{"formula": "P6/mmm CoSn(0001) on I4/mmm WSi2(110)", "xc": "r²SCAN+rVV10", "ideal work of separation (W_sep) [J m⁻²]": 4.50, "shortest nearest-neighbor distance across the interface [angstrom]": 2.33, "contact potential difference (CPD) [eV]": 0.41}
{"formula": "rhombohedral AlF3(01-12) deposited on orthorhombic Ge2ON2(010)", "xc": "r²SCAN+rVV10", "ideal work of separation (W_sep) [J m⁻²]": 1.46, "shortest nearest-neighbor distance across the interface [angstrom]": 1.79, "interfacial dipole [eV]": 2.08}
{"formula": "monoclinic As2Te3(201) deposited on tetragonal CuGaTe2(110)", "xc": "r²SCAN+rVV10", "ideal work of separation (W_sep) [J m⁻²]": 0.25, "shortest nearest-neighbor distance across the interface [angstrom]": 2.75, "interfacial dipole [eV]": -0.45}
{"formula": "orthorhombic V3B4(001) deposited on tetragonal Mo3B2(201)", "xc": "r²SCAN+rVV10", "ideal work of separation (W_sep) [J m⁻²]": 4.85, "shortest nearest-neighbor distance across the interface [angstrom]": 1.95, "contact potential difference (CPD) [eV]": -0.64}
{"formula": "ZrO2(210) (polar orthorhombic hafnia structure)/Au(001) interface", "xc": "r²SCAN+rVV10", "remark": "this method failed a lab check: a work of adhesion's change between two substrates", "separation work [J m⁻²]": 0.91, "Wad (capped at 2γ_metal) [J m⁻²]": 0.91, "contact angle [°]": 110}
{"formula": "tetragonal ZnSiAs2(101) deposited on tetragonal AgAlS2(101)", "xc": "r²SCAN+rVV10", "ideal work of adhesion [J m⁻²]": 0.71, "distance between the closest film and substrate atoms [angstrom]": 2.30, "interfacial dipole [eV]": -0.46}
{"formula": "tetragonal LaOCl(001) deposited on tetragonal SnO2(110)", "xc": "r²SCAN+rVV10", "ideal work of separation (W_sep) [J m⁻²]": 0.55, "shortest nearest-neighbor distance across the interface [angstrom]": 2.63, "interfacial dipole [eV]": -0.77}
{"formula": "chalcopyrite MgGeP2(001) deposited on triclinic Nb2Se9(001)", "xc": "r²SCAN+rVV10", "ideal work of separation (W_sep) [J m⁻²]": 1.13, "shortest nearest-neighbor distance across the interface [angstrom]": 2.22, "interfacial dipole [eV]": -0.32}
{"formula": "tetragonal Bi2OS2(001) deposited on kesterite Cu2ZnGeTe4(001)", "xc": "r²SCAN+rVV10", "ideal work of separation (W_sep) [J m⁻²]": 0.38, "shortest nearest-neighbor distance across the interface [angstrom]": 2.30}
{"formula": "tetragonal CdSiAs2(110) deposited on tetragonal ScVO4(101)", "xc": "r²SCAN+rVV10", "ideal work of separation (W_sep) [J m⁻²]": 0.55, "shortest nearest-neighbor distance across the interface [angstrom]": 1.73, "interfacial dipole [eV]": 1.05}
{"formula": "hexagonal MoTe2(0001) deposited on X1-La2SiO5(10-1)", "xc": "r²SCAN+rVV10", "ideal work of separation (W_sep) [J m⁻²]": 0.37, "shortest nearest-neighbor distance across the interface [angstrom]": 3.03, "interfacial dipole [eV]": -0.04}
{"formula": "R-3m Pt2Te3(0001) on I41/amd ZrSiO4(100)", "xc": "r²SCAN+rVV10", "remark": "this method failed a lab check: work of separation", "ideal work of separation (W_sep) [J m⁻²]": 0.35}